Hf₂Ni₂GaSb (No. 122) by SevenNet-l3i5 (machine-learned potential) => elastic constant C44 30.38 GPa, highest zone-centre vibration of the computed cell 231.3 cm⁻¹, Poisson's ratio (Hill average) 0.370, longitudinal speed of sound in a polycrystal 4.338 km/s, transverse speed of sound in a polycrystal 1.970 km/s, elastic Debye temperature 250.9 K
In₂AlAs₃ (No. 164) by MACE-MPA-0 (machine-learned potential) => elastic constant C44 33.92 GPa, Poisson's ratio (Hill average) 0.317, longitudinal speed of sound in a polycrystal 4.152 km/s, transverse speed of sound in a polycrystal 2.150 km/s, elastic Debye temperature 256.7 K
Zr₄CoAg (No. 124) by GGA-PBEsol => elastic constant C44 28.48 GPa, Poisson's ratio (Hill average) 0.424, longitudinal speed of sound in a polycrystal 4.324 km/s, transverse speed of sound in a polycrystal 1.575 km/s, elastic Debye temperature 198.9 K
Co₄Pd₈Ni₃Pt (No. 160) by EAM (force field) => elastic constant C44 50.99 GPa, highest zone-centre vibration of the computed cell 270.6 cm⁻¹, Poisson's ratio (Hill average) 0.354, longitudinal speed of sound in a polycrystal 4.759 km/s, transverse speed of sound in a polycrystal 2.262 km/s, elastic Debye temperature 320.0 K
Co₂PtNi₂ (No. 139) by PET-OMat-S (machine-learned potential) => elastic constant C44 120.4 GPa, Poisson's ratio (Hill average) 0.307, longitudinal speed of sound in a polycrystal 5.248 km/s, transverse speed of sound in a polycrystal 2.771 km/s, elastic Debye temperature 403.8 K
HfW₃N₂ (No. 99) by PET-OMat-S (machine-learned potential) => elastic constant C44 121.6 GPa, Poisson's ratio (Hill average) 0.301
FeCoNi₃ (No. 160) by PET-OMat-S (machine-learned potential) => elastic constant C44 78.83 GPa, Poisson's ratio (Hill average) 0.281, longitudinal speed of sound in a polycrystal 5.747 km/s, transverse speed of sound in a polycrystal 3.174 km/s, elastic Debye temperature 474.2 K
Li3YAs2 (P-3m1) by GGA-PBEsol => elastic constant C44 50.52 GPa, Poisson's ratio (Hill average) 0.171, longitudinal speed of sound in a polycrystal 5.410 km/s, transverse speed of sound in a polycrystal 3.409 km/s, elastic Debye temperature 434.8 K
HfSn₄Se₁₀ (No. 164) by SevenNet-0+D3(BJ) (machine-learned potential) (remark: doubtful: it relaxed to a cell whose proportions differ from the given one's by over 8%) => elastic constant C44 8.28 GPa, Poisson's ratio (Hill average) 0.320
Ta₄GaAlC₂ (No. 187) by PET-OMAD-S (machine-learned potential) => elastic constant C44 136.8 GPa, Poisson's ratio (Hill average) 0.250, longitudinal speed of sound in a polycrystal 5.215 km/s, transverse speed of sound in a polycrystal 3.011 km/s, elastic Debye temperature 412.1 K
LaAu4Ag2 (I4/mmm) by SevenNet-0 (machine-learned potential) => elastic constant C44 15.39 GPa, Poisson's ratio (Hill average) 0.410
MnPd2O6 (P-31m) by rev-vdW-DF2 => elastic constant C44 14.25 GPa, largest spin moment on one atom 2.709 μB, Poisson's ratio (Hill average) 0.237
MgAuIn (No. 216) by GGA-PBEsol => elastic constant C44 22.28 GPa, Poisson's ratio (Hill average) 0.366, longitudinal speed of sound in a polycrystal 3.481 km/s, transverse speed of sound in a polycrystal 1.598 km/s, elastic Debye temperature 191.0 K
Y₂Pt₆P (No. 166) by PET-OMAD-S (machine-learned potential) => elastic constant C44 57.99 GPa, Poisson's ratio (Hill average) 0.338, longitudinal speed of sound in a polycrystal 4.292 km/s, transverse speed of sound in a polycrystal 2.122 km/s, elastic Debye temperature 275.4 K
Ti₂VMo₂ (No. 166) by MACE-MPA-0 (machine-learned potential) => elastic constant C44 50.87 GPa, Poisson's ratio (Hill average) 0.378, longitudinal speed of sound in a polycrystal 5.447 km/s, transverse speed of sound in a polycrystal 2.409 km/s, elastic Debye temperature 324.1 K
Rb₃K₂AgSb₂ (No. 166) by MACE-MPA-0 (machine-learned potential) => elastic constant C44 2.89 GPa, Poisson's ratio (Hill average) 0.325, longitudinal speed of sound in a polycrystal 2.579 km/s, transverse speed of sound in a polycrystal 1.313 km/s, elastic Debye temperature 128.2 K
Fe₄Co₃Pd (No. 141) by PET-OMat-S (machine-learned potential) => elastic constant C44 102.9 GPa, Poisson's ratio (Hill average) 0.398, longitudinal speed of sound in a polycrystal 5.027 km/s, transverse speed of sound in a polycrystal 2.069 km/s, elastic Debye temperature 303.1 K
HfTi₂C₂N (No. 156) by PET-OMat-S (machine-learned potential) => elastic constant C44 174.3 GPa, Poisson's ratio (Hill average) 0.221, longitudinal speed of sound in a polycrystal 7.686 km/s, transverse speed of sound in a polycrystal 4.600 km/s, elastic Debye temperature 685.5 K
K₂PdNiH₆ (No. 164) by PET-OMat-S (machine-learned potential) => elastic constant C44 6.30 GPa, Poisson's ratio (Hill average) 0.276
Sc4ZrZn (P4/mmm) by PET-MAD-S 1.6 (machine-learned potential) => elastic constant C44 42.25 GPa, Poisson's ratio (Hill average) 0.276, longitudinal speed of sound in a polycrystal 4.804 km/s, transverse speed of sound in a polycrystal 2.671 km/s, elastic Debye temperature 312.2 K
Co9Ag7 (P3m1) by EAM (force field) => elastic constant C44 42.33 GPa, Poisson's ratio (Hill average) 0.350
Cs2PdH4 (I4/mmm) by SevenNet-l3i5 (machine-learned potential) => elastic constant C44 3.32 GPa, Poisson's ratio (Hill average) 0.322, longitudinal speed of sound in a polycrystal 2.138 km/s, transverse speed of sound in a polycrystal 1.096 km/s, elastic Debye temperature 122.6 K
NbVCo₂ (No. 123) by PET-OMat-S (machine-learned potential) => elastic constant C44 85.38 GPa, Poisson's ratio (Hill average) 0.329, longitudinal speed of sound in a polycrystal 5.709 km/s, transverse speed of sound in a polycrystal 2.885 km/s, elastic Debye temperature 407.9 K
Zr₄NbC₂N₃ (No. 160) by PET-OMAD-S (machine-learned potential) => elastic constant C44 174.8 GPa, Poisson's ratio (Hill average) 0.250
Ti₂NbZn₃ (No. 123) by PET-MAD-S 1.6 (machine-learned potential) => elastic constant C44 97.59 GPa, Poisson's ratio (Hill average) 0.320
BaMn₂Al₉ (No. 191) by SevenNet-0 (machine-learned potential) => elastic constant C44 30.34 GPa, Poisson's ratio (Hill average) 0.361
Hf7C2N5 (I4/mmm) by PET-OMat-S (machine-learned potential) => elastic constant C44 132.8 GPa, Poisson's ratio (Hill average) 0.241
Ta₂MnFe (No. 123) by MACE-MPA-0 (machine-learned potential) => elastic constant C44 94.15 GPa, Poisson's ratio (Hill average) 0.319, longitudinal speed of sound in a polycrystal 5.223 km/s, transverse speed of sound in a polycrystal 2.694 km/s, elastic Debye temperature 370.3 K
Sn₃As₂S₆ (No. 147) by MACE-MPA-0 (machine-learned potential) => elastic constant C44 15.79 GPa, Poisson's ratio (Hill average) 0.353, longitudinal speed of sound in a polycrystal 3.352 km/s, transverse speed of sound in a polycrystal 1.599 km/s, elastic Debye temperature 179.5 K
SrMgO₂ (No. 152) by HSE => elastic constant C44 40.83 GPa, Poisson's ratio (Hill average) 0.303, longitudinal speed of sound in a polycrystal 6.218 km/s, transverse speed of sound in a polycrystal 3.305 km/s, elastic Debye temperature 443.1 K
TaAu₄ (No. 87) by MACE-MPA-0 (machine-learned potential) => elastic constant C44 43.93 GPa, Poisson's ratio (Hill average) 0.402, longitudinal speed of sound in a polycrystal 3.458 km/s, transverse speed of sound in a polycrystal 1.401 km/s, elastic Debye temperature 181.9 K
MgLaPdAg (No. 160) by PET-OMAD-S (machine-learned potential) => elastic constant C44 20.38 GPa, Poisson's ratio (Hill average) 0.341, longitudinal speed of sound in a polycrystal 3.510 km/s, transverse speed of sound in a polycrystal 1.725 km/s, elastic Debye temperature 204.4 K